Computed values

amorphous InGaZnO4 (cooled at 270 K/ps), Zn atom (bonded to 4 O; 3.11 Å from the defect) at interstitial H (charge -1; as H on metal; nearest metals Ga at 1.6 Å, Zn at 3.0 Å, In at 3.0 Å, Zn at 3.1 Å and Ga at 3.2 Å) by r2SCAN (remark: not checked against measurements; a learned potential made the glass; usually not the lowest form at this charge; includes a lasting rearrangement of the glass; without the cell's charged background, about 0.2 eV higher per unit of positive charge; with the core hole its sign may differ) => initial-state Zn 1s core-level shift (CLS) from the mean Zn binding energy in the defect-free film 0.06 eV, initial-state Zn 1s core-level shift (CLS) from the same atom's binding energy in the pristine structure -0.08 eV